Calculated properties

| Crystal | Space group | Theory | Result |
|---|---|---|---|
| trigonal HfNbTe4 | P-3m1, trigonal | r2SCAN+rVV10 | shear modulus μ 22.8 GPa; Young's modulus 54.6 GPa; Poisson coefficient 0.19; D_calc 7.50 g/cm3; bulk modulus −V(∂P/∂V) 27.7 GPa; elastic anisotropy (universal index) 1.3 |
| monoclinic NaO8PtS2 | C2/m, monoclinic | r2SCAN | distance to the convex hull 26 meV/atom; atomization energy per atom 4.25 eV per atom; D_calc 4.42 g/cm3; formation energy per atom including spin-orbit coupling -1.304 eV per atom |